Simulation summary

When a neutral Te vacancy defect (site 2 of 2) in a sheet of ordered MoSe1.6Te0.4 (30-atom supercell) is calculated with WC (remark: doubtful), the electron affinity (EA) is 4.4 eV. We ran vdW-DF3-opt2 on a BiYO4(010) slab (space group C2/c) (5.5 Å thick film) and found that its electron affinity (EA) is 5.8 eV. We ran LDA on an Al2InAs3(100) slab (space group Pmn2_1) (8.2 Å thick film) and found that its electron affinity (EA) is 4.3 eV. When the (0001) surface of CmCl3 (space group P63/m) (4.1 Å film) is calculated with optPBE-vdW, the electron affinity (EA) is 4.7 eV. When an ordered Mg0.5Hg0.5S(010) slab (space group Pna2_1) (12.2 Å thick film) is calculated with PBEsol, the electron affinity (EA) is 4.3 eV. When a neutral Br vacancy defect in a sheet of ScOBr (24-atom supercell) is calculated with PBEsol (remark: doubtful), the electron affinity (EA) is 3.9 eV. When a TiCaF6(100) slab (space group C2/m) (8.2 Å thick film) is calculated with r2SCAN+rVV10, the electron affinity (EA) is 4.6 eV. When a Si3Ge2Sn(010) slab (space group Cm) (8.0 Å film with H-terminated surfaces) is calculated with LDA, the electron affinity (EA) is 3.5 eV.